Crystal & Symmetry & System & Method & Remark & Formation energy E$_{f}$ [eV] \\
\hline
MgCd$_{2}$Zn$_{4}$Te$_{7}$ & #160 & neutral Mg interstitial (Mg$_{i}$), relative to the pure elements, supercell of 42 atoms & r2SCAN+rVV10 & doubtful: it includes the strain energy of another functional's geometry & 1.01 \\
AgCuF6 & P312 & neutral Ag interstitial, 24-atom cell, from the pure elements & SevenNet-0 (machine-learned potential) & - & -2.02 \\
Mg$_{2}$Cd$_{4}$Se$_{3}$Te$_{3}$ & #8 & neutral Se vacancy (V$_{Se}$) (site 2 of 3), relative to the pure elements, supercell of 36 atoms & WC & doubtful: it includes the strain energy of another functional's geometry & 3.31 \\
Mo4S2Se3Te3 & P1 & neutral Se vacancy (site 1 of 3), 24-atom cell, from the pure elements & rVV10 & doubtful: it relaxed to a cell whose proportions differ from the given one's by over 8% & 2.78 \\
Nb$_{2}$MoN$_{3}$ & #187 & neutral Mo vacancy (V$_{Mo}$), relative to the pure elements, supercell of 48 atoms & PBEsol & - & -0.51 \\
Li$_{5}$CuO$_{4}$ & #12 & neutral Li vacancy (V$_{Li}$) (site 2 of 3), relative to the pure elements, supercell of 40 atoms & PBEsol & - & 3.83 \\
CeNiAs & P-6m2 & neutral Ce vacancy, 24-atom cell, from the pure elements & r2SCAN & doubtful & 4.14 \\
Pd2SeS3 & Pc & neutral Pd vacancy (site 2 of 2), 24-atom cell, from the pure elements & SCAN & doubtful: it includes the strain energy of another functional's geometry & 1.96 \\